The (010) surface of In2Ga3N3As2 in Cm (5.4 Å film) was studied in r2SCAN+D3(BJ)-ATM, where its surface energy γ equals 0.92 J/m2.
Within PET-OMat-S (machine-learned potential), the (11-20) surface of SrLaTeSe in R3m (6.6 Å film) is found to have a surface energy γ of 0.66 J/m2.
Within r²SCAN, a (0001)-oriented surface of hexagonal MnAu$_{3}$ in P6$_{3}$/mmc (7.0 Å film) (remark: not the ground state) is found to have a surface energy γ of 0.93 J/m2.
Within PET-OMat-S (machine-learned potential), the (11-20) surface of Ti2VC in P63/mmc (7.3 Å film) is found to have a surface energy γ of 2.02 J/m2.
Within SOGGA, a (010)-oriented surface of monoclinic Sc$_{6}$GeTe$_{5}$ in C2/m (12.2 Å film) (remark: doubtful: it includes the strain energy of another functional's geometry) is found to have a surface energy γ of 0.76 J/m2.
A (10$\bar{1}$0)-oriented surface of rhombohedral MnPdS$_{2}$ in R$\bar{3}$m (5.4 Å film) was studied in GGA-PBEsol, where its surface energy γ equals 0.57 J/m2.
A (110)-oriented surface of tetragonal VPt$_{4}$ in I4/m (13.0 Å film) was studied in PET-OMAD-S (machine-learned potential), where its surface energy γ equals 2.40 J/m2.
Within HSEsol, the (010) surface of NbCoAl in Pnma (3.9 Å film) (remark: doubtful: it includes the strain energy of another functional's geometry) is found to have a surface energy γ of 2.38 J/m2.
A (010)-oriented surface of triclinic CaSn$_{2}$S$_{5}$ in P$\bar{1}$ (12.8 Å film) was studied in r2SCAN+SOC (remark: doubtful: it includes the strain energy of another functional's geometry), where its surface energy γ equals 0.45 J/m2.
Within GGA-PBEsol, a (110)-oriented surface of tetragonal Nb$_{8}$Au in I4/mmm (20.5 Å film) is found to have a surface energy γ of 2.74 J/m2.
Within EAM (force field), a (110)-oriented surface of tetragonal Fe$_{4}$Co$_{5}$ in I4/mmm (11.9 Å film) is found to have a surface energy γ of 1.84 J/m2.
Within HSE12s, a (110)-oriented surface of tetragonal TaAu$_{4}$ in I4/mmm (4.1 Å film) (remark: doubtful: it includes the strain energy of another functional's geometry) is found to have a surface energy γ of 1.37 J/m2.
Within r²SCAN, the (11-20) surface of IrCo2AgAl4 in R-3m (4.2 Å film) is found to have a surface energy γ of 1.73 J/m2.
Within GGA-PBEsol, the (100) surface of In2GaP2As in I-4m2 (6.1 Å film) is found to have a surface energy γ of 0.71 J/m2.
Within r²SCAN, a (11$\bar{2}$0)-oriented surface of rhombohedral BaPd$_{2}$Au in R$\bar{3}$m (11.6 Å film) is found to have a surface energy γ of 0.93 J/m2.
A (001)-oriented surface of cubic NiSbTe in P2$_{1}$3 (6.3 Å film) was studied in SevenNet-0 (machine-learned potential), where its surface energy γ equals 0.31 J/m2.
A (110)-oriented surface of tetragonal LaYAgAl in P4mm (10.1 Å film) was studied in GGA-PBEsol, where its surface energy γ equals 1.06 J/m2.
A (101)-oriented surface of CuAl2-type dichromium boride (8.1 Å film) was studied in GGA-PBEsol, where its surface energy γ equals 3.87 J/m2.
Within PET-OMat-S (machine-learned potential), a (110)-oriented surface of tetragonal Ru$_{2}$CoCuAl$_{4}$ in P4mm (8.4 Å film) is found to have a surface energy γ of 1.82 J/m2.
A (110)-oriented surface of cubic TiFeCuAl in F$\bar{4}$3m (16.6 Å film) was studied in HSE (remark: doubtful: it includes the strain energy of another functional's geometry), where its surface energy γ equals 2.08 J/m2.
A (100)-oriented surface of tetragonal WFe$_{2}$Ni in I$\bar{4}$m2 (3.6 Å film) was studied in PBEsol+SOC (remark: doubtful: it includes the strain energy of another functional's geometry), where its surface energy γ equals 3.27 J/m2.
A (11$\bar{2}$0)-oriented surface of hexagonal AuInBi in P6$_{3}$mc (4.5 Å film) was studied in PET-OMat-S (machine-learned potential), where its surface energy γ equals 0.39 J/m2.
Within HSE, a (100)-oriented surface of orthorhombic ordered W$_{0.5}$Mo$_{0.5}$C in Imm2 (5.8 Å film) (remark: doubtful: it includes the strain energy of another functional's geometry) is found to have a surface energy γ of 4.01 J/m2.
Within HSE, a (11$\bar{2}$0)-oriented surface of rhombohedral NiF$_{3}$ (nickel trifluoride) in R$\bar{3}$ (9.6 Å film) (remark: doubtful: it includes the strain energy of another functional's geometry) is found to have a surface energy γ of 0.26 J/m2.
The (110) surface of Y4ScSe4 in I4/m (12.3 Å film) was studied in vdW-DF-cx (remark: doubtful: it includes the strain energy of another functional's geometry), where its surface energy γ equals 0.99 J/m2.
Within r²SCAN, a (10$\bar{1}$0)-oriented surface of hexagonal Ir$_{2}$B$_{3}$ in P6$_{3}$/mmc (10.7 Å film) is found to have a surface energy γ of 1.81 J/m2.
Within PET-OMat-S+D3(BJ) (machine-learned potential), a (11$\bar{2}$0)-oriented surface of rhombohedral ordered In$_{0.2}$Ga$_{0.8}$P$_{0.2}$As$_{0.8}$ in R3m (4.0 Å film) is found to have a surface energy γ of 0.64 J/m2.
The (010) surface of Ti3Ir2CuGaAl2 in Amm2 (18.6 Å film) was studied in r2SCAN+SOC, where its surface energy γ equals 2.52 J/m2.
Within HISS, the (110) surface of Ta2CN in Cmc21 (12.4 Å film) (remark: doubtful: it includes the strain energy of another functional's geometry) is found to have a surface energy γ of 3.00 J/m2.
Within GGA-PBEsol, a (010)-oriented surface of orthorhombic ordered Ta$_{0.5}$Nb$_{0.5}$Au in Cmm2 (8.4 Å film) is found to have a surface energy γ of 1.97 J/m2.
Within HSE, the (110) surface of Al2SiSe in I-42d (4.0 Å film) (remark: doubtful: it includes the strain energy of another functional's geometry) is found to have a surface energy γ of 0.60 J/m2.
Within r²SCAN, the (11-20) surface of BaCaAs2 in P-6m2 (14.2 Å film) is found to have a surface energy γ of 0.82 J/m2.